We ran HSE06 ΔSCF on r2SCAN+rVV10 geometries on a surface As atom (bonded to 3 Ga, and to Si of the adsorbate; 0.4 Å below the adsorbate-free surface's top heavy atom) beside reacted SiH2I2 (split into H2ISi (on As) and I (on Ga)) on bare, unpassivated (110) GaAs (coverage = 0.74/nm2) (remark: its lab check passed, but had no case like this; other products may be lower) and found that its As 3d5/2 binding energy shift relative to the substrate peak is 0.57 eV.